- MgCd2Sn [P4/mmm], on the lattice of MgAg2Sn: PBEsol lowest optical phonon frequency at Γ (imaginary shown as negative) 80.76 cm-1, ρab (phonon-limited, 300 K) 4.926 micro-ohm cm, phonon contribution to the c-axis resistivity at 300 K 4.299 micro-ohm cm, EPC constant λ 0.363, electronic mean free path at T = 300 K 18.78 nm
- LaRu2GeAs [I4mm]: HISS volume 18.3 Å³ per atom